Calculated properties

Q: What does HSE06 at r2SCAN's lattice give for a pair made of a Si substitutional on Hf and interstitial O in monoclinic hafnium oxide (charge +1, at a 3-fold site of O, C1 symmetry, local vibrational mode: the only one, mainly a stretch of O-O) (remark: its lab check passed, but had no case like this)?
A: The wave number within the harmonic approximation is 1236 cm^-1.

Q: What does DFT-HSE06 give for F on O's site in HfZrO4 [Pc] (an ordered alloy, in its lowest form at each charge) (remark: not checked against measurements)?
A: The ΔE<sub>f</sub> (q = -1, E<sub>F</sub> = E<sub>VBM</sub>) at a hydrostatic volume change ΔV/V<sub>0</sub> = -1.5% is 92 meV, the ΔE<sub>f</sub> (q = -1, E<sub>F</sub> = E<sub>VBM</sub>) at a hydrostatic volume change ΔV/V<sub>0</sub> = +1.5% is -103 meV, the formation energy at -2% (001) biaxial strain relative to the unstrained crystal, charge state -1, Fermi level at the valence band maximum is -59 meV, the change in defect formation energy at -1% strain under uniaxial stress along [100], charge state -1, Fermi level at the VBM is -26 meV and the change in defect formation energy at +1% strain under uniaxial stress along [100], charge state -1, Fermi level at the VBM is 15 meV.